HSE06 gives WMoCr(100) in P4/nmm, #129 (9.1 Å film) a work function Φ of 3.9 eV.
PBEsol gives Ba2InO4(100) in I4/mmm, #139 (10.5 Å film) a work function Φ of 4.6 eV.